Crystal  Symmetry  Case  Theory  Remark  Result
Te (tellurium)  P3$_{1}$21  -  rSCAN  -  softest optical mode frequency at q = 0 (negative if unstable) 82.56 cm-1
SnGeSi6  R3m  +2.4% biaxial strain in the (0001) plane  DFT (PBE)  -  softest optical mode frequency at q = 0 (negative if unstable) 92.08 cm-1
Cd3SeTe2  P3m1  -  PBE+D3  -  softest optical mode frequency at q = 0 (negative if unstable) 24.13 cm-1
WS$_{2}$ (tungsten disulphide)  -  2D slab  MACE-MPA-0+D3(BJ) (machine-learned potential)  -  softest optical mode frequency at q = 0 (negative if unstable) 267.6 cm-1
PbZrO$_{3}$ (PZO)  P4mm  ε$_{biax}$ = -0.75% in the (001) plane  PET-MAD-S 1.6 (machine-learned potential)  -  softest optical mode frequency at q = 0 (negative if unstable) -55.00 cm-1
cubic cesium germanium tribromide  -  -  rev-vdW-DF2  -  softest optical mode frequency at q = 0 (negative if unstable) -70.54 cm-1
intermetallic CsNa$_{4}$  Immm  -  DFT-LDA  -  softest optical mode frequency at q = 0 (negative if unstable) 49.26 cm-1
Pb1 S1 Se1 Sn1  R3m  -  DFT (PBEsol)  -  softest optical mode frequency at q = 0 (negative if unstable) 42.38 cm-1
Li2O  Fm-3m  +1.2% biaxial strain in the (110) plane  rigid-ion Morse (force field)  -  softest optical mode frequency at q = 0 (negative if unstable) 465.5 cm-1
TaWSi$_{4}$ (tantalum tungsten silicide)  Cmmm  -0.75% uniaxial deformation along [001]  r2SCAN meta-GGA  -  softest optical mode frequency at q = 0 (negative if unstable) 148.8 cm-1
intermetallic MnFe$_{2}$  P$\bar{3}$m1  -  MEAM (force field)  -  softest optical mode frequency at q = 0 (negative if unstable) 88.58 cm-1
CoNiSnSi (cobalt nickel tin silicide)  P4mm  -  PET-OMat-S (machine-learned potential)  -  softest optical mode frequency at q = 0 (negative if unstable) 113.0 cm-1
LaSn$_{3}$ (lanthanum tristannide)  Pm$\bar{3}$m  keeping the LaPb$_{3}$ lattice  DFT (PBE)  -  softest optical mode frequency at q = 0 (negative if unstable) 38.17 cm-1
HfTiZr2O8  I-42m  +0.75% biaxial strain in the (001) plane  DFT (PBEsol)  -  softest optical mode frequency at q = 0 (negative if unstable) 96.48 cm-1; one-third of the trace of the high-frequency dielectric tensor 5.681; polarization-averaged long-wavelength refractive index 2.383; signed birefringence (n$_{ε}$ − n$_{ω}$) -0.162
CdZnO2  P-4m2  -1.5% uniaxial strain along [100]  PET-MAD-S 1.6 (machine-learned potential)  -  softest optical mode frequency at q = 0 (negative if unstable) 97.48 cm-1
intermetallic SnBi  I$\bar{4}$m2  ε$_{biax}$ = +2.4% in the (100) plane  PET-OMat-S (machine-learned potential)  -  softest optical mode frequency at q = 0 (negative if unstable) 44.25 cm-1
As$_{2}$Se$_{3}$ (arsenic selenide)  -  2D slab, ε$_{biax}$ = +2.4% in plane  r2SCAN meta-GGA  doubtful: it relaxed to a cell whose proportions differ from the given one's by over 8%  softest optical mode frequency at q = 0 (negative if unstable) 26.20 cm-1
wurtzite boron nitride  -  ε$_{biax}$ = -2.25% in the (0001) plane  DFT (PBEsol)  -  softest optical mode frequency at q = 0 (negative if unstable) 472.1 cm-1
As1 H1 Li4  I4$_{1}$/a  -  r²SCAN+D3(BJ)-ATM  -  softest optical mode frequency at q = 0 (negative if unstable) 80.30 cm-1; one-third of the trace of the high-frequency dielectric tensor 6.146; polarization-averaged long-wavelength refractive index 2.479
B1 Ga1 P2  P3m1  (0001) in-plane biaxial strain of +2%, no out-of-plane cell relaxation  PW91  -  softest optical mode frequency at q = 0 (negative if unstable) 119.8 cm-1
S1 Se1 Sn2  Pmn2$_{1}$  -  rVV10  -  softest optical mode frequency at q = 0 (negative if unstable) 31.93 cm-1
La$_{2}$FeScO$_{6}$ (lanthanum iron scandium oxide)  P4/mmm  -  MACE-MPA-0 (machine-learned potential)  -  softest optical mode frequency at q = 0 (negative if unstable) -131.4 cm-1
C11b molybdenum digermanide  -  ε$_{biax}$ = -1% in the (001) plane  PET-OMat-S (machine-learned potential)  -  softest optical mode frequency at q = 0 (negative if unstable) 181.2 cm-1
Al2SeS  R3m  -  PBE+D3  -  softest optical mode frequency at q = 0 (negative if unstable) 75.89 cm-1
Mg$_{2}$ZnO$_{3}$ (magnesium zinc oxide)  P$\bar{3}$m1  -  PBE+D3  doubtful  softest optical mode frequency at q = 0 (negative if unstable) 133.9 cm-1
SnSi3  Fmm2  +1.8% shear strain between [100] and [001]  DFT-LDA  -  softest optical mode frequency at q = 0 (negative if unstable) 98.42 cm-1
Ba$_{4}$Zr$_{3}$SnO$_{12}$ (barium zirconium tin oxide)  P4/mmm  -  MACE-MPA-0 (machine-learned potential)  -  softest optical mode frequency at q = 0 (negative if unstable) 55.94 cm-1
C15 SrPt$_{2}$  -  -  PET-OMat-S (machine-learned potential)  -  softest optical mode frequency at q = 0 (negative if unstable) 83.38 cm-1
NiCl$_{2}$ (nickel(II) chloride)  -  2D slab, ε$_{biax}$ = -1.2% in plane  r2SCAN meta-GGA  -  softest optical mode frequency at q = 0 (negative if unstable) 172.8 cm-1
InGa$_{3}$As$_{4}$ (indium gallium arsenide)  P$\bar{4}$m2  keeping the InGa$_{3}$P$_{4}$ lattice  DFT (PBEsol)  -  softest optical mode frequency at q = 0 (negative if unstable) 30.93 cm-1
InGa3TeSe3  P3m1  +3.6% shear strain between [1-100] and [11-20]  PBE+D3(BJ)  -  softest optical mode frequency at q = 0 (negative if unstable) 18.16 cm-1
In2 Se1 Te1  -  2D slab  r²SCAN+SOC  -  softest optical mode frequency at q = 0 (negative if unstable) 35.44 cm-1